Computed values

Crystal  Symmetry  Theory  g(E_F) [per eV per atom]
ZrSiSb2  Pm  r2SCAN  0.046
AgAuZn6  R-3  r2SCAN  0.23
URu2Si2  I4/mmm  r2SCAN  0.49
LaHfNi2  P4/mmm  r2SCAN  0.83
Zr4Ni2Ga5  P2/m  r2SCAN  0.48
WCoPt6  C2/m  r2SCAN  0.62
ZrPtZn3  P21/m  r2SCAN  0.46
Cr2CoRh  Pmmm  r2SCAN  0.88